AlInN2 (Cm) | PBE+D3 (remark: doubtful: it includes the strain energy of another functional's geometry) | energy of mixing from InN and AlN in the P63mc structure 27.31 meV/atom